compound & space group & case & method & lowest zone-center optical phonon frequency (negative if imaginary) [cm⁻¹] \\
\hline
SrHg$_2$Ge$_2$ & I4/mmm & in the unit cell of SrHg$_2$In$_2$ & PET-OMAD-S (machine-learned potential) & -47.18 \\